Simulation summary

- hydrogen-passivated Ge(100)-2×1 surface with one hydrogen atom on each dimer atom, etch step (*Ge)2(*GeH)Ge(OH) + H2O(g) + H2O(g) → (*Ge)(*GeH)Ge(OH)2 + *GeH + H2O(g) (H2O breaking the Ge-Ge back bond, with a second H2O as the proton's relay), supercell cross-section 1.28 nm²: r2SCAN+rVV10 final-state length of the newly formed Ge–O bond 1.79 angstrom, final-state length of the newly formed Ge–H bond 1.53 angstrom
- hydroxylated monoclinic HfO2(-111), with 2.3 terminal OH and 2.3 bridging OH per nm², reaction O-H* + Ge2H6 → O-GeH3* + GeH4 (first ligand exchange; GeH3 = germyl), 1.31 nm² cell: r2SCAN+rVV10 final length of the Ge-O bond formed in the reaction 1.75 angstrom
- α-Al₂O₃(0001) bearing 15.3 bridging OH per nm² (hydroxylated), reaction O-H* + GeCl4 → O-GeCl3* + HCl (first ligand exchange), slab area 1.37 nm² per cell: r2SCAN+rVV10 final length of the Ge-O bond formed in the reaction 1.71 angstrom